Simulation summary

formula & space group & case & method & remark & result \\
\hline
titanium disilicide & Cmcm, orthorhombic & V_Ti–H complex, H adjacent to 2 Si and 2 Ti & DFT (r2SCAN) & not checked against measurements & binding energy of interstitial hydrogen to the vacancy excluding ZPE (positive for attraction) 0.34 eV; vacancy trapping energy of interstitial hydrogen with zero-point correction (positive when trapping is favorable) 0.37 eV \\
tantalum(III) nitride & P-62m, hexagonal & V_Ta–H complex, energetically preferred Ta site, 3 Ta and 6 N in the coordination shell of H & PBEsol on rescaled r²SCAN geometries & not checked against measurements & binding energy of interstitial hydrogen to the vacancy excluding ZPE (positive for attraction) 1.25 eV; E$_{b}$(H–vacancy) for interstitial H (positive = bound, incl. r²SCAN ZPE) 1.25 eV \\
Ti$_{2}$AlC & P6$_{3}$/mmc, hexagonal & V_C–H complex, H at a site neighboring 6 Ti & DFT (r2SCAN) & not checked against measurements & binding energy of interstitial hydrogen to the vacancy excluding ZPE (positive for attraction) 0.42 eV; vacancy trapping energy of interstitial hydrogen with zero-point correction (positive when trapping is favorable) 0.51 eV \\
columbium & Im-3m, cubic & one hydrogen atom captured by a single vacancy, H at a site neighboring 5 Nb & DFT (r2SCAN) & - & binding energy of interstitial hydrogen to the vacancy excluding ZPE (positive for attraction) 0.32 eV; vacancy trapping energy of interstitial hydrogen with zero-point correction (positive when trapping is favorable) 0.40 eV \\
tantalum diboride & P6/mmm, hexagonal & V_Ta–H complex, H at a site neighboring 1 B & DFT (r2SCAN) & not checked against measurements; the real crystal is probably full of vacancies, unlike this ideal one & binding energy of interstitial hydrogen to the vacancy excluding ZPE (positive for attraction) 1.10 eV; vacancy trapping energy of interstitial hydrogen with zero-point correction (positive when trapping is favorable) 1.12 eV \\
niobium(III) nitride & P-6m2, hexagonal & V_Nb–H complex, H adjacent to 2 Nb and 4 N & r²SCAN+rVV10 on rescaled r²SCAN geometries & not checked against measurements & binding energy of interstitial hydrogen to the vacancy excluding ZPE (positive for attraction) 0.68 eV; E$_{b}$(H–vacancy) for interstitial H (positive = bound, incl. r²SCAN ZPE) 0.72 eV \\
molybdenum mononitride & Pnma, orthorhombic & V_N–H complex, H at a site neighboring 6 Mo & DFT (r2SCAN) & not checked against measurements & binding energy of interstitial hydrogen to the vacancy excluding ZPE (positive for attraction) 2.16 eV; vacancy trapping energy of interstitial hydrogen with zero-point correction (positive when trapping is favorable) 2.29 eV \\
hafnium(III) nitride & Fm-3m, cubic & V_N–H complex, H at a site neighboring 6 Hf & r²SCAN+rVV10 on rescaled r²SCAN geometries & not checked against measurements & binding energy of interstitial hydrogen to the vacancy excluding ZPE (positive for attraction) 1.70 eV; E$_{b}$(H–vacancy) for interstitial H (positive = bound, incl. r²SCAN ZPE) 1.84 eV \\
niobium subnitride & P-31m, trigonal & V_Nb–H complex, H adjacent to 3 Nb and 1 N & r²SCAN+rVV10 on rescaled r²SCAN geometries & not checked against measurements & binding energy of interstitial hydrogen to the vacancy excluding ZPE (positive for attraction) 0.42 eV; E$_{b}$(H–vacancy) for interstitial H (positive = bound, incl. r²SCAN ZPE) 0.37 eV \\
trimolybdenum silicide & Pm-3n, cubic & V_Mo–H complex, H adjacent to 3 Mo and 1 Si & RPBE on rescaled r²SCAN geometries & not checked against measurements & binding energy of interstitial hydrogen to the vacancy excluding ZPE (positive for attraction) 0.98 eV; E$_{b}$(H–vacancy) for interstitial H (positive = bound, incl. r²SCAN ZPE) 1.04 eV \\
iridium monosilicide & Pnma, orthorhombic & V_Si–H complex, H at a site neighboring 2 Ir & DFT (r2SCAN) & not checked against measurements & binding energy of interstitial hydrogen to the vacancy excluding ZPE (positive for attraction) 1.18 eV; vacancy trapping energy of interstitial hydrogen with zero-point correction (positive when trapping is favorable) 1.13 eV \\
rhodium monosilicide & Pnma, orthorhombic & V_Si–H complex, H at a site neighboring 3 Rh & RPBE on rescaled r²SCAN geometries & not checked against measurements & binding energy of interstitial hydrogen to the vacancy excluding ZPE (positive for attraction) 1.01 eV; E$_{b}$(H–vacancy) for interstitial H (positive = bound, incl. r²SCAN ZPE) 1.01 eV \\
ditantalum carbide & P-3m1, trigonal & V_Ta–H complex, H at a site neighboring 3 Ta & PBEsol on rescaled r²SCAN geometries & not checked against measurements & binding energy of interstitial hydrogen to the vacancy excluding ZPE (positive for attraction) 0.71 eV; E$_{b}$(H–vacancy) for interstitial H (positive = bound, incl. r²SCAN ZPE) 0.68 eV \\
Pd2Si & P-62m & H trapped at a vacancy of Si, the lowest of the inequivalent Si sites, H next to 3 Pd & PBEsol on rescaled r²SCAN geometries & not checked against measurements & binding energy of interstitial hydrogen to the vacancy excluding ZPE (positive for attraction) 0.75 eV; E$_{b}$(H–vacancy) for interstitial H (positive = bound, incl. r²SCAN ZPE) 0.74 eV \\
dinickel silicide & Pnma, orthorhombic & V_Si–H complex, H at a site neighboring 5 Ni & DFT (r2SCAN) & not checked against measurements & binding energy of interstitial hydrogen to the vacancy excluding ZPE (positive for attraction) 1.16 eV; vacancy trapping energy of interstitial hydrogen with zero-point correction (positive when trapping is favorable) 1.16 eV \\
palladium & Fm-3m, cubic & one hydrogen atom captured by a single vacancy, H at a site neighboring 3 Pd & DFT (r2SCAN) & run without spin, though r2SCAN would give the crystal moments & binding energy of interstitial hydrogen to the vacancy excluding ZPE (positive for attraction) 0.25 eV; vacancy trapping energy of interstitial hydrogen with zero-point correction (positive when trapping is favorable) 0.14 eV \\